Simulation summary

When the band of the symmetric C-H stretch of CH3 bonded to C (mixed with the symmetric C-H stretch of CH2 bonded to C and O; one mode per cell) at the reacting site after the step O-H* + SiMe3(OEt) → O-SiMe2(OEt)* + CH4 on amorphous SiO$_2$ surface model (OH coverage = 4.1 nm⁻²) (1.5 nm² per periodic cell) is calculated with r²SCAN+rVV10 (remark: such values missed their lab check in r2SCAN+rVV10; one small patch, and a learned potential made the glass; the product may have lower forms), the harmonic wavenumber is 3027 cm-1, the anharmonic wavenumber (Morse estimate) is 2901 cm-1 and the harmonic wavenumber with D in place of H is 2175 cm-1.
We ran HSE06//r²SCAN+rVV10 on bixbyite-type Y$_2$O$_3$(111) prehydroxylated with 3.1 OH/nm² in bridge sites, after uptake of 1.0 HF/nm² (1.94 nm² slab cell) (remark: a rebuilt layer, which a real surface needn't reach) and found that its shift of the vacuum level from the unmodified surface (against the potential deep in the slab) is -0.12 eV.
When a Sr-for-Hf substitution ($\mathrm{Sr_{Hf}}$) in HZO (Pc) (N↑ − N↓ equivalent to 1 μB at q = +1 and 0 μB at q = 0) is calculated with r²SCAN (remark: the same atoms are lower as another defect; the host itself traps this carrier about as well; this method missed its lab check), the transition level above valence band (+1/0) is 0.05 eV and the transition level below conduction band (+1/0) is 4.42 eV.
When H_i defect in amorphous In-Ga-Zn oxide, cation ratio In:Ga:Zn = 3:1:1 (168-atom model no. 5) is calculated with r²SCAN + transition-state theory (remark: a learned potential made the glass; the activation energy is too high, to judge by measurements), the log10 of the defect's diffusivity in cm²/s (charge +1, at 100 °C) is -15.9, the log10 of the defect's diffusivity in cm²/s (charge +1, at 200 °C) is -12.9, the log10 of the defect's diffusivity in cm²/s (charge +1, at 300 °C) is -10.9 and the log10 of the defect's diffusivity in cm²/s (charge +1, at 400 °C) is -9.5.
When a Si atom (bonded to 2 H and N, and to 2 O of the surface) of intact adsorbed SiH3(NEt2) on hydroxylated monoclinic HfO$_2$($\bar{1}$11) surface (2.3 terminal OH/nm², 2.3 bridging OH/nm²) (0.76 nm⁻² coverage) is calculated with PBEsol ΔSCF on r²SCAN+rVV10 geometries (remark: its lab check passed, but had no case like this), the core-level Si 2p3/2 binding energy (from the vacuum level of the adsorbate-free surface, calibrated to one measured line) is 106.08 eV.
When the transition state of the gas-phase abstraction GeCl4 + GeH3 → GeCl3 + GeH3Cl (doublet path) is calculated with ωB97X-D3(BJ), the Ge-Cl distance (breaking bond) is 2.29 Å, the Ge-Cl Mayer bond order (breaking bond) is 0.76, the Ge-Cl distance (forming bond) is 2.55 Å and the Ge-Cl Mayer bond order (forming bond) is 0.39.
We ran RPBE//rev-vdW-DF2 on the surface reaction HCl(a) → Cl(a) + H(a) over Si-terminated Mo$_3$Si(110) precovered by Cl at 8.9 per nm² (slab cell with a surface area of 1.35 nm²) (remark: not checked against measurements; the layer rearranges into a higher form than its reference, and a lower one may exist) and found that its reaction energy (each species adsorbed separately) is 0.82 eV.
We ran PBEsol + non-self-consistent spin-orbit coupling on rescaled r²SCAN geometries on a freestanding 0.65-nm-diameter nanowire oriented along the [0001] direction of tantalum disilicide (P6$_2$22) (15-atom Ta$_5$Si$_{10}$ repeat unit) (remark: partly reconstructed from the ideal cut) and found that its density of states at the Fermi level is 0.269 states/(eV atom).
We ran RPBE at r²SCAN's lattice on the Mg–C complex ($\mathrm{Mg_{C}}$–$\mathrm{C_{i}}$) in diamond (carbon) (charge -2, C1 but nearly Cs symmetry, local vibrational mode: the highest of 2 found about its light atoms, mostly of atoms other than the defect's C) (remark: the defect has a further local mode, which wasn't calculated) and found that its harmonic wavenumber is 1605 cm-1.
When layered hexagonal Al$_{0.75}$Sc$_{0.25}$N (layers constrained to be planar) co-doped with 8.33% Be on the cation sublattice and 8.33% O on the anion sublattice (relaxed lattice parameters and positions (zero stress), one Al$_{32}$Sc$_{12}$Be$_4$N$_{44}$O$_4$ SQS, no configurational averaging) is calculated with HSE06 on r²SCAN+rVV10 geometries (remark: not checked against measurements), the highest filled level relative to the wurtzite phase's (aligned at the anions) is 1.21 eV and the lowest empty level relative to the wurtzite phase's (aligned at the anions) is -0.35 eV.
We ran r²SCAN on a Zn atom (bonded to 4 O at 1.95 to 2.19 Å) in amorphous Ga-Zn oxide (Ga:Zn = 2:1) (defect-free, quenched sample 8) (remark: such values missed their lab check; a learned potential made the glass) and found that its quadrupole coupling C_Q of ⁶⁷Zn is 26.1 MHz and its field-gradient asymmetry η is 0.73.
When the Cd–H complex ($\mathrm{Cd_{In}}$–$\mathrm{H_{i}}$) in zinc blende indium phosphide (F$\bar{4}$3m) (most stable geometry for each charge state) is calculated with DD-r²SCAN, the relaxation volume (charge 0) is 10.9 Å³, the slope of the formation energy with tensile biaxial strain in the (001) plane (charge 0) is -44 meV/%, the slope of the formation energy with tensile strain under uniaxial stress along [110] (charge 0, minimum over orientations) is -25 meV/% and the slope of the formation energy with tensile strain under uniaxial stress along [110] (charge 0, maximum over orientations) is -18 meV/%.